## aqueous half-reaction [Ru(C2H3O2)(H2O)5]²⁺ + e⁻ ⇌ [Ru(C2H3O2)(H2O)5]⁺, ligand, in any protonation state: acetate
PBE0-D3(BJ)/SMD//B3LYP-D4 with no outer waters and a literature proton hydration energy results
remark: the same calculation in ωB97M-V/SMD missed its lab check; the method's mean absolute error on like measurements is 0.38 V
standard reduction potential vs SHE: 0.27 V

## ZrGeSb (P4/nmm), r2SCAN structure
PBEsol + Boltzmann transport with a constant mean free path results
remark: the same calculation in r2SCAN missed its lab check; so anisotropic that a polycrystal's value can lie far from the mean
apparent carrier density from the size of the mean Hall coefficient at 295 K: 1.67 ×10²² cm⁻³
Hall mobility at 295 K per nm of mean free path: 2.02 cm²/(V s)

## gaseous TiCl2(OEt)⁻, triplet, anion of: dichloro(ethoxo)titanium
ωB97M-V//ωB97X-D3(BJ) results
remark: the singlet is spin-contaminated, so the true gap may differ much
electronic energy of the singlet relative to the triplet: 0.20 eV

## the reaction cyclo[CH(SiCl3)CHCHCHCH]* → cyclo[CH(SiCl2)CHCHCHCH]* + Cl* on Si-terminated TiSi(210) (axes b < c < a)
harmonic transition-state theory on r²SCAN+rVV10//rev-vdW-DF2 results
remark: the same calculation in rev-vdW-DF2 missed its lab check on barriers
log10 of the forward rate constant in s⁻¹ (200 °C): 3.4
log10 of the forward rate constant in s⁻¹ (300 °C): 4.8
log10 of the forward rate constant in s⁻¹ (400 °C): 5.7
log10 of the backward rate constant in s⁻¹ (300 °C, per site at unit coverages): -8.3
log10 of the reaction probability per collision from the gas (300 °C): -4.1